RuH2(PF3)4(a) → RuH(PF3)4(a) + H(a) on the (110) face of CsCl-prototype RuSi terminated by both Ru and Si / RPBE//rev-vdW-DF2 / transition-state energy relative to the gas-phase reactant: 1.30 eV
am-InGaZnO4, Ga atom (neighbours O at 1.83, 1.84 and 1.86 Å; H at 1.59 Å; nearest metal Zn at 2.91 Å; 1.59 Å from the defect) at an O vacancy holding one H (charge -1; as H on metal; the missing O was bonded to 1 In, 1 Ga and 1 Zn; nearest metals Ga at 1.8 Å, Zn at 2.1 Å, In at 2.6 Å, Zn at 2.7 Å and Zn at 3.3 Å) / LAK ΔSCF on r2SCAN geometries (remark: not checked against measurements; a learned potential made the glass; it may ionize in a larger cell; metals trap two of the electrons, and in HSE06 such forms are almost never as stable as charge +1; includes a lasting rearrangement of the glass; without the cell's charged background, about 0.2 eV higher per unit of positive charge) / ΔE_B(Ga 2p) with respect to the pristine-film Ga average: -0.04 eV
the gas-phase reaction SiH3(NSi2H6) + HF → SiH3F + disilazane, NSi2H6: disilylamido / transition-state theory on ωB97M(2)//PBE0-D3(BJ) (remark: not checked against measurements; the barrier from the reactants' complex may be much higher) / log10 of the reaction frequency per molecule (s⁻¹) in 100 Pa of co-reactant at 200 °C: -4.2 / log10 of the reaction frequency per molecule (s⁻¹) in 100 Pa of co-reactant at 300 °C: -2.9 / log10 of the reaction frequency per molecule (s⁻¹) in 100 Pa of co-reactant at 400 °C: -2.1
RuTi (Pm-3m), Mo migration by the vacancy mechanism, on Ti's site, paired with a vacancy of Ti, rich limits set by the pure elements or spontaneous vacancies, ignoring other compounds / RPBE on r2SCAN geometries (remark: the same calculation in r2SCAN missed its lab check; diffusion in real samples may be far faster) / activation energy for diffusion including vacancy formation in the ruthenium-rich limit: 4.66 eV / activation energy for diffusion including vacancy formation in the titanium-rich limit: 6.14 eV
non-crystalline In–Ga–Zn oxide with [In]:[Ga]:[Zn] = 2:1:1, In atom (bonded to 6 O at 2.14 to 2.26 Å) (the lower in coupling of 2 such), defect-free, quenched sample 3 / HSE06 on r2SCAN geometries (remark: such values missed their lab check, which had only other elements; a learned potential made the glass) / nuclear quadrupole interaction constant C_Q(¹¹⁵In): -139 MHz
isolated Ne⁰–Se⁰ atom pair, lowest electronic state found / scalar-relativistic r2SCAN / ε_HOMO(R = 0.45 Å): -5.39 eV / ε_HOMO(R = 0.5 Å): -5.07 eV / ε_HOMO(R = 0.6 Å): -4.90 eV / ε_HOMO(R = 0.7 Å): -5.52 eV / ε_HOMO(R = 0.8 Å): -5.04 eV / ε_HOMO(R = 0.9 Å): -4.88 eV
H_i point defect near the interface of a-HfO2 on a-SiO2, 0.8 Å into the amorphous SiO2 from interface 1, bonded to 1 O at charge +1, bonded to 1 Hf at charge -1, Fermi level at the VBM of amorphous HfO2, against H2 molecules / DFT-HSE06 (remark: one site in one model; the H stays a proton, with its electrons on the stack's own atoms; not converged with the cell's size; not checked against measurements) / E_form(q = 0): 1.88 eV
Ir (Fm-3m), P on Ir's site at the top of the slip by 1/6[11-2] on (111) / PBEsol on r2SCAN geometries (remark: not checked against measurements; a lower structure may be missing) / E_seg at the site nearest the fault plane, negative for binding: -0.448 eV